cubic InAg2Sm in Fm-3m | DFT-r2SCAN | Sm 5d projected DOS at the Fermi level (states/eV per Sm atom) 0.69 | Ag 4d projected DOS at the Fermi level (states/eV per Ag atom) 0.043 | In 5s projected DOS at the Fermi level (states/eV per In atom) 0.016 | In 5p projected DOS at the Fermi level (states/eV per In atom) 0.35